Simulation summary

Q: What does r2SCAN+U+rVV10 give for triclinic bismuth titanium oxide (BiTiO3) [P1]?
A: The average volume per atom is 14.0 A^3/atom.

Q: What does DFT (r2SCAN) give for the (11-22) facet of hexagonal lithium nickel molybdenum nitride (Li2NiMo3N6) [P6_3/mcm]?
A: The γ_surf is 1.75 J/m2.

Q: What does r2SCAN+rVV10 give for tetragonal manganese copper zinc phosphide (MnCuZnP2) [P4_2/nmc]?
A: The heat of formation is -0.24 eV atom⁻¹.

In the lab, B2O3 (amorphous) shows a Young's modulus of 17.4 GPa (293 K). In the lab, B2O3 (amorphous, glass) shows a shear modulus of 6.55 GPa (298 K).
Q: What does DFT (r2SCAN) give for monoclinic B2O3 [Cc]?
A: The modulus of rigidity (G) is 168 GPa and the elastic modulus is 389 GPa.

Q: What does r2SCAN+U give for NiSiB2O6 [C2/c]?
A: The B0 is 221 GPa.

Task: estimate the DFT (r2SCAN) result for tetragonal intermetallic CrPt2 [I4/mmm].
Answer: magnetic moment 0.00 μB/atom

Task: estimate the DFT (r2SCAN) result for orthorhombic intermetallic NbCrCo2 [Cmcm].
Answer: maximum local magnetic moment 2.63 Bohr magnetons, μ_0M_s 1.13 T, Fermi-level spin polarization magnitude 75 % and FM stabilisation energy against the most favourable competing order 33 meV per magnetic atom

Task: estimate the r2SCAN+rVV10 result for monoclinic FeCoRhSbAs4 [Cc].
Answer: average volume per atom 16.8 A^3/atom

Task: estimate the r2SCAN+rVV10 result for orthorhombic hafnium selenide (Hf3Se4) [Pnnm].
Answer: magnetic moment 0.00 μB/atom

Q: What does DFT (r2SCAN) give for cubic intermetallic LiY [Pm-3m]?
A: The magnetic moment is 0.00 μB/atom.

Q: What does DFT (r2SCAN) give for orthorhombic cobalt vanadium tungsten nitride (CoVWN4) [Pmma]?
A: The magnetic moment is 0.29 μB/atom.

Task: estimate the PBEsol+DMFT at 300 K with a fixed double counting, paramagnetic result for Lu2Fe4GeSiC2 [Amm2] (double counting: fixed, bands: pbesol, kelvin: 300).
Answer: gap in the paramagnetic DMFT spectral function 0.0 eV, correlation-induced mass enhancement calculated with DMFT 2.09, linear specific-heat coefficient γ (DMFT, per f.u.) 68.7 mJ/(mol K²), largest screened local moment along one axis from paramagnetic DMFT 0.52 Bohr magnetons and max. local √⟨m_z²⟩ (DMFT) 1.84 Bohr magnetons

Task: estimate the DFT (r2SCAN) result for orthorhombic silver aluminum tin germanide (Ag2AlSn3Ge3) [Pmma].
Answer: crystallographic density Dx 6.08 g/cm3, energy above the convex hull of competing phases 56 meV per atom, cohesive energy per atom 3.38 eV atom⁻¹ and electronic density of states at the Fermi level N(EF) 0.10 per eV per atom

Task: estimate the DFT (r2SCAN) result for the (20-21) facet of hexagonal molybdenum rhenium carbide (MoRe4C3) [P-6m2].
Answer: γ_surf 3.72 J/m2

Q: What does r2SCAN+rVV10 give for rhombohedral magnesium manganese tantalum selenide (MgMnTa2Se6) [R3]?
A: The heat of formation is -0.89 eV atom⁻¹.

Task: estimate the r2SCAN, quasi-harmonic to first order result for tetragonal magnesium nickel oxide (Mg5Ni3O8) [I4/mmm].
Answer: direction-averaged linear expansion coefficient αL(300 K) computed with the r2SCAN functional 10.2 ppm/K, linear thermal expansivity α averaged from 300 K to 1000 K using the r2SCAN meta-GGA 12.2 ppm/K, average Grüneisen parameter at 300 K (r2SCAN) 1.59 and αV BT (300 K, r²SCAN) 5.47 MPa/K